Computed values

| Formula | Symmetry | Functional | Remark | Result |
|---|---|---|---|---|
| Pb$_2$O$_3$ | No. 14 | DFT-r2SCAN | - | net moment 0.00 μB per atom |
| MnSn | No. 194 | DFT-r2SCAN | the magnetic order is undecided | net moment 1.64 μB per atom |
| BaNiC$_2$ | No. 119 | r2SCAN+rVV10 | - | density 4.44 g/cm³; energy above competing phases 62 meV/atom; cohesive energy 5.71 eV/atom |
| EuPdGe | No. 62 | DFT-r2SCAN | - | energy of formation -0.82 eV per atom |